First-principles data

hybrid DFT (HSE06) run on gallium mononitride (GaN), Cu-for-Ga substitution (CuGa), charge +1, spin 3/2, about C3v symmetry, nucleus: Cu with 4 N at 1.96 Å, part of the defect and with the most spin (remark: not checked against measurements) finished: quadrupole coupling eQVzz/h of ⁶³Cu = -4.68 MHz, field-gradient asymmetry η = 0.00
DFT (r2SCAN) run on melt-quenched amorphous InGaZnO₄ (quench rate 270 K/ps), Zn atom (neighbours O at 1.93, 2.00 and 2.04 Å; H at 1.69 Å; nearest metal Zn at 2.83 Å; 1.64 Å from the defect) at an O vacancy holding one H (charge +1; as H on metal; the missing O was bonded to 1 In, 1 Ga and 2 Zn; nearest metals Zn at 1.6 Å, In at 2.2 Å, Zn at 2.6 Å, Ga at 3.1 Å and In at 3.4 Å) (remark: such values missed their lab check; a learned potential made the glass; includes a lasting rearrangement of the glass; the sign means little, as η is near 1) finished: quadrupole coupling C_Q of ⁶⁷Zn = 13.8 MHz, field-gradient asymmetry η = 0.95
DFT (PBEsol) run on Pca2_1 Hf₀.₅Zr₀.₅O₂:(Gd,Ga) with 6.25% Gd and 6.25% Ga on the cation sublattice and 3.12% charge-compensating V_O on the O sublattice, 0 GPa, one Hf₁₄Zr₁₄Gd₂Ga₂O₆₂ quasirandom supercell, spatially uniform +P to −P switching, cross-plane oxygen motion through Pbcm (remark: the same calculation in r2SCAN+rVV10 missed its lab check; includes an atom's hop to another site; real films switch at far lower fields) finished: intrinsic coercive field from the path's steepest slope (forward) = 20.7 MV/cm, intrinsic coercive field from the path's steepest slope (backward) = 15.5 MV/cm
ωB97X-D3(BJ) run on gaseous OsO2F, name: fluorodioxoosmium finished: zero-point energy = 0.217 eV
DFT (r2SCAN) run on titanium monoaluminide (TiAl) [P4/mmm, no. 123], slip by 1/2[1-10] on (111), 3% out-of-plane tensile strain, with work against the resulting constant stress counted in the energy (remark: not checked against measurements; a lower, probably false magnetic state was set aside) finished: unstable stacking fault energy (also relaxed sideways) = 546 mJ/m², fraction of the slip at the energy's maximum (also relaxed sideways) = 0.34
LAK on r2SCAN geometries run on amorphous Ga-Zn-O with Ga:Zn = 5:1, O atom (bonded to 2 Ga and 1 Zn; 2.78 Å from the defect) at interstitial H (charge -1; as H on metal; nearest metals Ga at 1.6 Å, Ga at 2.1 Å, Ga at 3.0 Å, Ga at 3.1 Å and Zn at 3.3 Å) (remark: such values missed their lab check; a learned potential made the glass; usually not the lowest form at this charge; includes a lasting rearrangement of the glass) finished: quadrupole coupling C_Q of ¹⁷O = 4.80 MHz
HSE06 (relaxed in HSE06) run on substitutional N at the O site in a-InGaZnO with In:Ga:Zn = 3:2:1, O site originally coordinated by two Ga at 1.85 and 1.97 Å and two In at 2.25 and 2.63 Å (remark: a learned potential made the glass; not checked against measurements, and a related check on crystals missed; one site in one model) finished: transition level below conduction band (+1/0) = 1.30 eV, transition level above valence band (+1/0) = 1.30 eV
hybrid DFT (HSE06) run on hafnium zirconate (HfZrO₄) [Pc, no. 7], vacancy-N pair (VO–NO), polar orthorhombic phase, Hf and Zr in alternate (001) planes, charge 0, spin 1/2, on the O site with 1 Hf and 2 Zr at a mean 2.11 Å and the O site with 2 Hf and 2 Zr at a mean 2.19 Å, about C1 symmetry, nucleus: Hf with 5 O at 2.08 to 2.19 Å and 1 N at 2.13 Å, 3.93 Å from the atom with the most spin finished: net spin on the atom (in its Voronoi cell) = 0.157 electrons, net s spin on the atom (in its PAW sphere) = 0.002 electrons, net p spin on the atom (in its PAW sphere) = 0.004 electrons, net d spin on the atom (in its PAW sphere) = 0.059 electrons
optB88-vdW//rev-vdW-DF2 run on HN(CH3)2 adsorbed on Co/Si-terminated CoSi2(110) (remark: the same calculation in rev-vdW-DF2 missed its lab check on binding energies) finished: harmonic free energy of adsorption at 10 Pa (200 °C) = 0.04 eV, harmonic free energy of adsorption at 10 Pa (300 °C) = 0.30 eV, harmonic free energy of adsorption at 10 Pa (400 °C) = 0.55 eV
harmonic transition-state theory on RPBE//rev-vdW-DF2 run on the reaction C2H5* → CH3* + CH2* on Al/Ir-terminated IrAl(110) finished: log10 of the forward rate constant in s⁻¹ (200 °C) = -5.1, log10 of the forward rate constant in s⁻¹ (300 °C) = -2.0, log10 of the forward rate constant in s⁻¹ (400 °C) = 0.1, log10 of the backward rate constant in s⁻¹ (300 °C, per site at unit coverages) = 1.1
LC-ωPBE run on near-interface Ge dangling bond backed by three Ge, SiO₂ on Ge(001), 1.1 Å into the Ge from interface 2, total charge 0, reaction: Ge• + H2 → Ge-H + H (remark: one path at one site in one model; not checked against measurements) finished: forward barrier = 1.28 eV, reverse barrier = 0.09 eV, reaction energy (final less initial state) = 1.19 eV
harmonic transition-state theory on r2SCAN+rVV10//rev-vdW-DF2 run on the reaction SiCl2F* → SiClF* + Cl* on Si-terminated NbSi2(10-12) (remark: the same calculation in rev-vdW-DF2 missed its lab check on barriers) finished: log10 of the forward rate constant in s⁻¹ (200 °C) = 10.9, log10 of the forward rate constant in s⁻¹ (300 °C) = 11.2, log10 of the forward rate constant in s⁻¹ (400 °C) = 11.4, log10 of the backward rate constant in s⁻¹ (300 °C, per site at unit coverages) = 7.4
r2SCAN-D4//ωB97X-D3(BJ) run on gas-phase oxidative addition IrCp + H2 → IrH2Cp (remark: the same calculation in ωB97M-V missed its lab check on activation energies; a lower saddle may exist; strong spin-orbit coupling is left out) finished: activation enthalpy at 298 K (from separated reactants, triplet path) = -0.8 kJ/mol
r2SCAN+rVV10//rev-vdW-DF2 run on reaction MoCp(CO)3* → Mo(CO)3* + (Cp)* on Mo(110) (remark: this method puts whole depositions too far uphill) finished: reaction energy (each species adsorbed separately) = 0.30 eV
RPBE//rev-vdW-DF2 run on tmeda adsorbed on Ni/Si-terminated NiSi(010) (axes b < a < c), tmeda: tetramethylethylenediamine (remark: the same calculation in rev-vdW-DF2 missed its lab check) finished: adsorption energy (negative if bound) = 0.38 eV, formation energy (against CH4(g), NH3(g) and H2(g)) = 7.54 eV
DFT (PBEsol) run on Si(110) surface with all other sites capped by H, band of the bend of SiH bonded to Si (mixed with the bend of SiH bonded to three Si; one mode per cell) at the reacting site after the step SiH2Cl* → SiH* + HCl(g) (at two bonded surface atoms (Si-SiH2Cl and Si-H)), 1.3 nm² per periodic cell (remark: not checked against measurements; the product may have lower forms; rough, from few k-points) finished: infrared intensity (per cell, summed over both in-plane directions) = 110 km/mol
transition-state theory on optB88-vdW//r2SCAN+rVV10 run on bare Ru(0001), (ethylcyclopentadienyl)(pyrrolyl)ruthenium adsorbed on a full inhibitor layer of bis(dimethylamino)dimethylsilane (bound by SiMe2(NMe2)2 → SiC6H17N2* + ½ H2; 1.9 per nm²), less one molecule per cell,, 1.57 nm² cell (remark: not checked against measurements; with estimated vibrations) finished: Arrhenius activation energy of molecular desorption (250 °C) = 1.60 eV, log10 of the rate constant of molecular desorption in s⁻¹ (150 °C) = -1.0, log10 of the rate constant of molecular desorption in s⁻¹ (250 °C) = 2.7, log10 of the rate constant of molecular desorption in s⁻¹ (350 °C) = 5.1
DFT (PBEsol) run on cubic diindium trioxide, H in an interstitial position (Hᵢ), defect charge of +1 finished: distance from H to O (the 3rd nearest O) = 2.57 Å, stretching force constant between H and O (the 3rd nearest O) = -0.4 eV/Å², distance from H to O (the 4th nearest O) = 2.59 Å, stretching force constant between H and O (the 4th nearest O) = -0.4 eV/Å², distance from H to In (the 2nd nearest In) = 2.60 Å, stretching force constant between H and In (the 2nd nearest In) = 1.7 eV/Å²
DFT (LDA) run on tetragonal (P42/nmc) phase of ZrO₂ doped with Sr on 6.25% of cation sites, with 3.12% of the O sites vacant for charge compensation, zero stress, one Zr₃₀Sr₂O₆₂ special quasirandom structure (SQS) (remark: the same calculation in r2SCAN+rVV10 missed its lab check; functionals disagree widely) finished: mean static permittivity (at fixed strain) = 38.2, lowest principal static permittivity (at fixed strain) = 24.6, middle principal static permittivity (at fixed strain) = 40.6, highest principal static permittivity (at fixed strain) = 49.3
ωB97X-D3(BJ) run on the transition state of the gas-phase insertion SiHCl3 + SiH2 → SiH3SiCl3, singlet path, step 2 of 2 finished: Si-H distance (bond that the reaction breaks) = 3.50 Å, Si-H Mayer bond order (bond that the reaction breaks) = 0.00, Si-Si distance (bond that the reaction forms) = 2.94 Å, Si-Si Mayer bond order (bond that the reaction forms) = 0.26, Si-H distance (bond that the reaction forms) = 1.52 Å, Si-H Mayer bond order (bond that the reaction forms) = 0.93
RPBE-D3//r2SCAN+rVV10 run on F/α-Al₂O₃(0001) (bare surface), coverage of 0.73 × 10¹⁴ cm⁻² (remark: not checked against measurements; the gap nearly closes, so it's sensitive to the cell and method) finished: adsorption energy (negative if bound) = -3.61 eV, adsorption energy (against half a free F2 molecule) = -2.63 eV
LDA on PBEsol geometries run on Al₃Pd₂ [P3̄m1, no. 164], antisite disorder, long-range atomic order 0.00, ordered limit 1, random limit 0 (remark: the lattice partly rebuilt itself on relaxing; a cell changed shape, which a film might not allow; not fully relaxed) finished: density of states at the Fermi level = 0.29 states/(eV atom), energy above the perfect crystal = 0.236 eV/atom
r2SCAN+rVV10 run on amorphous Si₃N₄ (NH₂: 4.3 nm⁻², NH: 4.3 nm⁻²), O atom (in C6O6W; bonded to C; 5.4 Å above the adsorbate-free surface's top heavy atom) of reacted W(CO)6 (inserted into a surface Si-N bond), coverage 0.86 × 10¹⁴ cm⁻² (remark: one small patch, and a learned potential made the glass; the surface is metastable, as it has a lower form; other products may be lower) finished: bond length O-C = 1.15 Å
DFT (PBEsol) run on uncharged 180° domain wall in an NbOI2-type monolayer of NbOCl2, started within a pair of chains, two walls per 4 cells (remark: not checked against measurements; the wall may be at a saddle, and functionals differ widely) finished: wall energy (negative if stripes are preferred) = 0.90 meV/Å, wall width (from the steepest gradient between rows) = 3.0 Å, peak polar displacement between the walls as a share of the uniform layer's = 1
PBE0-D3(BJ)//ωB97X-D3(BJ) run on the gas-phase reaction SiCl(CH3)3 + Si(OOH)(OSiH3)3 → Si(CH3)3(OOSi(OSiH3)3) + HCl, second reactant: a molecular model of a hydroperoxide; surface modeled: silica (remark: not checked against measurements) finished: reaction enthalpy at 298 K = 0.5 kJ/mol
DFT (r2SCAN) run on monoclinic zirconium(IV) oxide, vacancy-N pair (VO–NO), charge state +1, at two O sites coordinated by 3 Zr at 2.05–2.16 Å and 4 Zr at 2.15–2.27 Å, respectively (remark: such values missed their lab check) finished: initial-state O 1s binding-energy shift from the perfect crystal (one atom 3.3 Å from the defect's centre) = 0.24 eV, initial-state O 1s binding-energy shift from the perfect crystal (one atom 3.4 Å from the defect's centre) = 0.29 eV, initial-state O 1s binding-energy shift from the perfect crystal (one atom 3.9 Å from the defect's centre) = 0.43 eV, initial-state O 1s binding-energy shift from the perfect crystal (one atom 4.0 Å from the defect's centre) = 0.30 eV, initial-state O 1s binding-energy shift from the perfect crystal (one atom 5.0 Å from the defect's centre) = 0.50 eV, initial-state O 1s binding-energy shift from the perfect crystal (one atom 5.2 Å from the defect's centre) = 0.36 eV
optB88-vdW//r2SCAN+rVV10 run on amorphous SiO₂ with 4.1×10¹⁴ OH/cm², reaction O-[C6H15Si]* + MoCl5 → O-MoCl4* + [C6H15Si]Cl at a full inhibitor layer of (tert-butyl)(dimethylamino)dimethylsilane (bound by SiMe2(tBu)(NMe2) + H* → SiC6H15* + C2H7N; 2.1 per nm²), in-plane cell area 1.45 nm² (remark: not checked against measurements; a higher saddle may lie on the way; one patch of a glass that a learned potential made; the slab has a lower form) finished: transition-state energy (relative to the separated reactants) = 2.17 eV, activation barrier (from the adsorbed state) = 3.12 eV
r2SCAN+rVV10 run on pristine (100) surface of TiN, reaction hexyne → C6H9* + H* (by C-H scission, with the H going to the surface's N; hexyne = 3-hexyne), in-plane cell area 1.16 nm² finished: H-N distance at the transition state (a bond that the reaction forms) = 1.26 Å, C-H distance at the transition state (a bond that the reaction breaks) = 1.47 Å, lower bound on the transition state's imaginary frequency = 1164 cm-1
RPBE//rev-vdW-DF2 run on H₂* → 2 H* on CH-precovered Ir(111) (7.8 CH/nm²), slab cell with a surface area of 1.03 nm² (remark: not checked against measurements) finished: reaction energy (each species adsorbed separately) = -0.28 eV
ωB97M-V on a saddle from the learned potential OrbMol-v2 run on SiH₂N(CH₃)₂ + OH abstraction channel of the gas-phase O + SiH₃N(CH₃)₂ reaction (remark: not checked against measurements; DFT didn't confirm this saddle) finished: transition-state electronic energy relative to the separated reactants (triplet path) = -7.6 kJ/mol
harmonic transition-state theory on optB88-vdW//rev-vdW-DF2 run on MoO₂Cl₂(a) + Si(a) → MoO₂Cl(a) + SiCl(a) on Mo₃Si(110) (Si-terminated) (remark: the same calculation in rev-vdW-DF2 missed its lab check on barriers; the barrier may be too low, as DFT didn't follow the whole path) finished: log10 of the forward rate constant in s⁻¹ (200 °C, per site at unit coverages) = 3.7, log10 of the forward rate constant in s⁻¹ (300 °C, per site at unit coverages) = 5.3, log10 of the forward rate constant in s⁻¹ (400 °C, per site at unit coverages) = 6.4, log10 of the backward rate constant in s⁻¹ (300 °C, per site at unit coverages) = 4.2
RPBE//r2SCAN+rVV10 run on clean Cu(111) surface after uptake of 9.1 S atoms/nm², removal of one surface atom as Cu(g), 0.66 nm² slab cell (remark: not checked against measurements; a rebuilt layer, which a real surface needn't reach; an upper bound) finished: removal energy (at the easiest site found, with any ligands taken from the surface) = 2.96 eV